Calculated properties

With r²SCAN, we obtain for the (111) surface of TaMoB2 (space group Amm2) a γ_surf of 2.84 J m-2.
Calculations on MgZnBe2Te4 (space group Pc, No. 7) (carriers: holes) with HSE06 with spin-orbit coupling where it matters, averaged at 300 K, over all directions yield a direction-averaged hole mass from HSE06 of 0.52 m₀.
With r²SCAN, we obtain for Ti4Pt2CN2 (space group P-3m1, No. 164) a G of 110 GPa and a Young's modulus E of 287 GPa.
Calculations on Tl6Cd2Br3Cl7(10-2) surface (space group Pm, No. 6) with r²SCAN+rVV10 yield a γ_surf of 0.24 J m-2.
With HSE06, we obtain for Zn2BeS3 (space group Cc, No. 9) a theoretical band gap of 4.33 eV.
With r²SCAN, we obtain for Pt4In3Ga (space group P2_1/m, No. 11) (slab: large) a r2SCAN-calculated hydrogen adsorption energy ΔE_H of -0.39 eV, a r2SCAN-calculated sulfur adsorption energy ΔE_S of -0.17 eV and a r2SCAN adsorption energy of H relative to that of S of -0.22 eV.
Calculations on TlScTe2(10-17) surface (space group R-3m, No. 166) with r²SCAN+rVV10 yield a γ_surf of 0.41 J m-2.
Calculations on the (041) surface of TaBe (space group Cmcm) with r²SCAN yield a work function φ of 4.56 eV.
With r²SCAN+D4, we obtain for LiSiO(OH)3(11-2) surface (space group Pc, No. 7) a γ_surf of 0.46 J m-2.
Calculations on Y2ZnSe4(310) surface (space group Fd-3m, No. 227) with r²SCAN+rVV10 yield a γ_surf of 0.74 J m-2.
Calculations on NaLi3Mg2Ge2Se8 (space group P1, No. 1) with HSEsol yield a theoretical direct band gap of 2.59 eV, a theoretical band gap including spin-orbit coupling of 2.55 eV, a mass density of 3.65 g/cm3 and a decomposition energy (negative if stable) of 27 meV/atom.
With r²SCAN, we obtain for TaW2Pd (space group P4/nmm) a net magnetic moment μ of 0.00 μB/atom.
Calculations on CsLu2CuTeSe3 (space group Cmc21) with r²SCAN+rVV10 yield a B_0 of 50 GPa.
Calculations on Mg11Mn6Fe6O32 (space group R32) with r²SCAN+U yield a B_0 of 161 GPa.
Calculations on C15 LaOs2 (space group Fd-3m) (no spin) with r²SCAN yield an E_f of -0.03 eV per atom.
With HSE06+D3, we obtain for WBS4 (space group P1, No. 1) a volume of 19.5 Å³ per atom.